First-principles data

gaseous In(SiH3)2, name: bis(silyl)indium / ωB97M-V without VV10//ωB97X-D3(BJ) / total dipole moment: 0.48 D
junction with 6 atomic layers of NaCl-type TiN(001) sandwiched between bcc W(110) electrodes, stack listed bottom to top, 15:12:15 surface unit cells, maximum strain 2.2%, twist between close-packed rows of successive crystals 8° then 8° / RPBE (remark: the same calculation in r2SCAN missed its lab check; an idealized interface) / thermodynamic work of adhesion, upper tungsten on TiN: 1.90 J m⁻²